Simulation summary

## wurtzite ZnO with 25% Ca on the cation sublattice, (0001) thin film, +2% epitaxial strain, one Zn36Ca12O48 SQS supercell, lowest unconstrained path found for ferroelectric switching of 48 f.u.
HSE06 on r2SCAN+rVV10 geometries results
remark: not checked against measurements
switching barrier: 34.8 meV per formula unit

## amorphous In-Ga oxide (In:Ga = 3:1), O atom (bonded to 1 In and 2 Ga at 1.84 to 2.12 Å), defect-free, quenched sample 5
DFT (r2SCAN) results
remark: such values missed their lab check; a learned potential made the glass
quadrupole coupling C_Q of ¹⁷O: 5.39 MHz
field-gradient asymmetry η: 0.52

## the reaction Al(CH2CHCH2)Cl2* → Al(CH2CHCH2)Cl* + Cl* on Al-terminated NiAl(100)
harmonic transition-state theory on r2SCAN+rVV10//rev-vdW-DF2 results
remark: the same calculation in rev-vdW-DF2 missed its lab check on barriers
log10 of the forward rate constant in s⁻¹ (200 °C): 10.5
log10 of the forward rate constant in s⁻¹ (300 °C): 10.9
log10 of the forward rate constant in s⁻¹ (400 °C): 11.2
log10 of the backward rate constant in s⁻¹ (300 °C, per site at unit coverages): 9.3
log10 of the reaction probability per collision from the gas (300 °C): 0.0

## tetragonal (P42/nmc) Hf0.25Zr0.75O2 with Ga on 6.25% of the cation sites and compensating vacancies on 1.56% of the O sites, stress-free, one quasi-random Zr23Hf7Ga2O63 cell
DFT (PBEsol) results
remark: the same calculation in r2SCAN+rVV10 missed its lab check
energy relative to the polar Pca21 phase: 3.2 meV per formula unit

## amorphous ternary oxide containing gallium and zinc in a mole ratio of 1 to 5, Zn atom (bonded to 3 O and 1 H; to 4 O without the defect; 1.71 Å from the defect) at an O vacancy holding two H (charge 0; as two H on metals; the missing O was bonded to 4 Zn; nearest metals Zn at 2.0 Å, Zn at 2.1 Å, Zn at 2.4 Å, Zn at 2.8 Å and Zn at 2.9 Å)
DFT (r2SCAN) results
remark: such values missed their lab check; a learned potential made the glass; includes a lasting rearrangement of the glass
quadrupole coupling C_Q of ⁶⁷Zn: 28.7 MHz
field-gradient asymmetry η: 0.10

## missing oxygen atom with 2 added hydrogen atoms near the Si(001)/HfO2 interface, depth 2.7 Å into a-HfO2 above interface 1, the upper Si(001) face
DFT (r2SCAN) results
remark: one site in one model; not checked against measurements
binding energy (positive if bound) relative to 2 free H atoms (charge +1 before and after): 4.60 eV
binding energy (positive if bound) relative to 2 free H atoms (charge 0 before and after): 6.19 eV

## MoSi2 (I4/mmm), antisite disorder, long-range order parameter 0.50, where 1 is ordered and 0 random, begun with parallel moments
LDA on PBEsol geometries results
remark: the lattice partly rebuilt itself on relaxing; a cell changed shape, which a film might not allow; relaxed without spin
mean size of an atom's magnetic moment: 0.00 μB
largest size of an atom's magnetic moment: 0.00 μB

## conversion of adsorbed Rh(chd) plus adsorbed O into adsorbed Rh plus adsorbed cyclo[CH(O)CHCH2CH2CHCH] on rhodium (100), chd: 1,3-cyclohexadiene
harmonic transition-state theory on optB88-vdW//rev-vdW-DF2 results
remark: the same calculation in rev-vdW-DF2 missed its lab check on barriers; the saddle is only one stage's, and another may be higher; a lower path, on which other bonds change too, may exist; the barrier may be too low, as DFT didn't follow the whole path; the barrier may be far too high, as the path may not begin at the reactant's lowest pose; DFT didn't follow the whole path
log10 of the forward rate constant in s⁻¹ (200 °C, per site at unit coverages): -4.7
log10 of the forward rate constant in s⁻¹ (300 °C, per site at unit coverages): -1.7
log10 of the forward rate constant in s⁻¹ (400 °C, per site at unit coverages): 0.3
log10 of the backward rate constant in s⁻¹ (300 °C, per site at unit coverages): 4.1

## near-interfacial H_i defect in an a-La2O3/a-SiO2 stack, charge-dependent bonding (+1: 1 La + 1 O, -1: 3 La), 1.6 Å within a-La2O3 from interface 1
HISS results
remark: one site in one model; the H stays a proton, with its electrons on the stack's own atoms; not converged with the cell's size; its depth differs with its charge; the same calculation in HSE06 missed its lab check
effective correlation energy U (charge 0): -3.27 eV

## gas-phase ligand exchange WH2Cp2 + AlI3 → WHCp2I + AlHI2
ωB97M-V//ωB97X-D3(BJ) results
remark: not checked against measurements
reaction enthalpy at 298 K: 49.6 kJ/mol
Gibbs energy of reaction at 100 °C and 1 bar: 45.9 kJ/mol
Gibbs energy of reaction at 200 °C and 1 bar: 44.7 kJ/mol
Gibbs energy of reaction at 300 °C and 1 bar: 43.4 kJ/mol
Gibbs energy of reaction at 400 °C and 1 bar: 42.2 kJ/mol

## diamond cubic Si (Fd-3m), Au on Si's site next to Te on Si's site, charge +1, spin 1, about C3v symmetry, nucleus: Si with 4 Si at 2.34 to 2.36 Å, 3.86 Å from the atom with the most spin, mean of 6 alike
PBEsol on HSE06 geometries results
remark: the ground state is unsure; the isotropic part lacks core polarization
isotropic ²⁹Si hyperfine coupling a: -6.64 MHz
axial ²⁹Si hyperfine coupling b (A∥ = a + 2b): -1.98 MHz

## B2Nb (P6/mmm), vacancy-mediated Be diffusion, replacing niobium, with a niobium-site vacancy as its partner
PBEsol on r2SCAN geometries results
remark: not checked against measurements
solute-vacancy binding energy (positive if they attract): 0.32 eV

## interstitial C defect in the near-interface region of an Al2O3/4H-SiC(0001) stack, Al2O3/4H-SiC interface 2 (C face, (000-1)), 5.4 Å into the 4H-SiC, bonded to 1 C and 2 Si for q = +2, to 4 Si for q = -2
hybrid DFT (HSE06) results
remark: one site in one model; this method missed its lab check
vertical level above valence band of 4H-SiC (charge +1 to 0): 2.11 eV
relaxation energy after the vertical transition (charge +1 to 0): 0.53 eV
vertical level above valence band of 4H-SiC (charge 0 to +1): 1.09 eV
relaxation energy after the vertical transition (charge 0 to +1): 0.49 eV
mass-weighted displacement ΔQ between the charge states (+1/0): 1.1 amu^½ Å

## bare wurtzite ZnO(10-10), etch step (*F)(*O)3ZnF → the surface without it + ZnF2(g) (ZnF2 leaving; once the site has reacted with 2 HF), 1.34 nm² cell
r2SCAN+rVV10 results
remark: it's only for a move to another site; the saddle may be that of another motion
zero-point correction to the activation barrier: -0.01 eV

## α-quartz GeO2 (P3121), N on O's site next to N on O's site, charge 0, atom: Ge with 3 O at 1.75 to 1.77 Å and 1 N at 1.85 Å, 1.9 Å from the defect
DFT (r2SCAN) results
Bader charge of Ge (ground state): 2.41 e
change in the Bader charge of Ge (from the perfect crystal): -0.11 e

## Ni at the Rh(111)/TaN(0001) coincidence interface with Ta-terminated WC-type TaN, one solute atom per 1.00 nm², with TaN strained 1.5% and 1.5% to fit a 16:13 surface-cell match at 13.9° rotation
RPBE results
remark: the same calculation in r2SCAN missed its lab check; an idealized interface, with no sites tried inside the TaN; the conductor would break within itself first
Rice-Wang change in the work of separation per solute atom (negative if embrittling) (solute on the TaN fracture surface): -0.53 eV

## shorted Hf0.5Zr0.5O2-based FeCAP (Pca21 phase, (111) orientation) with Rh(111) electrodes, 6 cation planes thick, ordered alloy, fcc Rh strained to fit the film, abrupt single-domain model, polarization counted from cubic fluorite, with 1/2 F added for each outermost cation at its top interface, polarized toward the top interface
PBEsol on r2SCAN+rVV10 geometries results
remark: not checked against measurements; the film became distorted at an interface; includes any change in the interface's reconstruction
energy change from the stoichiometric interface (relative to F2 at 0 K, uncorrected): -3.00 eV per F added

## substrate-free HfO2 film with a thickness of 6 cation layers, cut parallel to the (111) plane of the polar Pca21 crystal, polarization ∥ c, OH⁻ on +P and H⁺ on −P, 1 of each per 45 Å² cell, with 2 Gd_Hf and 1 O vacancy, dopants placed mid-slab
LDA on r2SCAN+rVV10 geometries results
remark: not checked against measurements; the doped film is only metastable; sensitive to the arrangement of H; its sign can depend on which middle layer the dopants took
change on doping in the vacuum-level step (polarization's positive face minus polarization's negative face): 0.06 eV

## near-interface La_Al in an a-Al2O3/a-InGa3Zn2O8 stack, site in the amorphous InGa3Zn2O8 film, 0.4 Å off interface 1, CN = 5 (O)
hybrid DFT (HSE06) results
remark: one site in one model; includes a wider rearrangement of the stack; involves a charge at which the stack's own anions bond to each other; not converged with the cell's size; includes rebonding
mass-weighted displacement ΔQ between the charge states (+2/0): 24.0 amu^½ Å

## amorphous mixed oxide of indium, gallium and zinc in the atomic proportions 1:1:2, O atom (neighbours Ga at 1.86 Å (which has 4 O), In at 2.09 Å (5 O), In at 2.19 Å (6 O); 2.49 Å from the defect) at interstitial H (charge -1; as H on metal; nearest metals Zn at 1.6 Å, In at 1.9 Å, Ga at 2.5 Å, Ga at 3.0 Å and Ga at 3.4 Å)
LAK ΔSCF on r2SCAN geometries results
remark: not checked against measurements; a learned potential made the glass; usually not the lowest form at this charge; includes a lasting rearrangement of the glass; without the cell's charged background, about 0.2 eV higher per unit of positive charge
core-level O 1s binding-energy shift (relative to its element's mean in the defect-free film): -0.42 eV

## monoclinic HfO2 (P21/c), Si_{Hf}-Cu_{i} pair, charge +1, atom: O with 1 Si at 1.89 Å, 1 Cu at 2.05 Å and 2 Hf at 2.19 to 2.39 Å, 1.9 Å from the defect
HSE06 ΔSCF on r2SCAN geometries results
remark: such values missed their lab check
core-level O 1s binding-energy shift (relative to the same site in the perfect crystal): 0.56 eV
core-level O 1s binding-energy shift (relative to the mean over O's sites in the perfect crystal): 0.30 eV

## a 2-atom Pd cluster on α-cristobalite SiO2(101) with 4.9 F per nm², unreacted with the surface
HSE06+D3(BJ)//r2SCAN+rVV10 results
remark: the same calculation in r2SCAN+rVV10 missed its lab check
energy of the heaped or upright form less the flat-lying form: 0.14 eV

## O vacancy decorated with 2 F atoms near the (001) interface of monoclinic HfO2 on amorphous SiO2, depth in a-SiO2 = 2.0 Å, relative to interface 1
DFT (r2SCAN) results
remark: one site in one model; shallow levels aren't counted
stable charge across the gap of monoclinic HfO2: 0.00 e

## a single V adatom on monolayer 1T-ZrS2
r2SCAN+rVV10 results
remark: this method missed its lab check on barriers; may depend on the cell and k-mesh
hopping diffusion barrier in the easiest direction: 0.838 eV

## product complex of the gas-phase protolysis Ti(N(CH3)2)4 + (CH3)3CNH2 → Ti((CH3)3CNH)(N(CH3)2)3 + HN(CH3)2, spin singlet
PBE0-D3(BJ)//ωB97X-D3(BJ) results
remark: not checked against measurements
enthalpy at 298 K relative to the separated reactants: -22.5 kJ/mol

## V_Si near the Si2N2O/Si(001) interface, 2.1 Å into the Si from interface 2, at a site bonded to 4 Si
DFT (r2SCAN) results
remark: one site in one model; one charge is only metastable; the same calculation in HSE06 missed its lab check
transition level above valence band of Si (+2/+1): -0.35 eV
transition level above valence band of Si (+1/0): -0.06 eV
transition level above valence band of Si (0/-1): 0.87 eV

## O-covered Mo(110) (0.50 ML, threefold sites, 2×1), C atom (in C6H14N; bonded to H, N and 2 C; C-N 1.49 Å, C-C 1.53 to 1.54 Å) of the adsorbed product of the step SiH3(NiPr2) → SiH3* + NiPr2*, surface concentration Γ = 0.89 nm⁻²
PBEsol ΔSCF on r2SCAN+rVV10 geometries results
remark: its lab check passed, but had no case like this; the product may have lower forms
core-level C 1s binding energy (from the Fermi level, calibrated to one measured line): 285.25 eV

## N dangling bond (back-bonded to two Si) near the nitrided SiO2/Si(110) interface, 0.3 Å into the amorphous SiO2 from interface 2, total charge 0, reaction: N-H → bare N + H on a nearby anion
HISS results
remark: one path at one site in one model; not checked against measurements
forward barrier: 2.50 eV

## Ir(acac)3 adsorbate on the (211) face of Ir bearing an adlayer of 2.2 silicon atoms per square nanometer, 1.82 nm² cell, acac: acetylacetonate
rev-vdW-DF2 results
net Bader charge on the adsorbate: -0.60 e
work function change on adsorption: -1.62 eV
highest harmonic wavenumber of the adsorbate: 3113 cm-1

## an extra Ru atom in porous organosilicate glass (SiCOH) with two methyl groups to three Si, charge +1, mean over cells
HSE06 on r2SCAN geometries results
remark: not checked against measurements; the glass is a bond-switching model
barrier to migrate 10 Å from its lowest site: 0.70 eV

## TaP (I41md), free-standing 0.57 nm thick (001) film, 4 atomic layers, unlike faces with the top one Ta-terminated, with 9 N atoms/nm² adsorbed in an ordered layer on the top face, 300 K, current along the more conductive in-plane <100> axis
PBEsol on rescaled r2SCAN geometries results
remark: not checked against measurements; for the clean film: functionals differ widely on its moments
ratio to the clean film's ballistic conductance (along the same crystal direction): 1.33

## hydroxylated (001) surface of anatase TiO2, bearing 4.7 terminal OH groups per square nanometre, reaction O-H* + O-TiI3* → (O)2TiI2* + HI (later ligand exchange; following O-H* + TiI4 → O-TiI3* + HI; the grafted Ti is bonded to one O and one OH of the surface), 1.28 nm² surface cell
transition-state theory on rev-vdW-DF2//r2SCAN+rVV10 results
remark: r2SCAN+rVV10 missed its lab check on barriers
log10 of the rate constant of crossing the barrier in s⁻¹ (100 °C): 8.8
log10 of the rate constant of crossing the barrier in s⁻¹ (200 °C): 9.5
log10 of the rate constant of crossing the barrier in s⁻¹ (300 °C): 9.9
log10 of the rate constant of crossing the barrier in s⁻¹ (400 °C): 10.3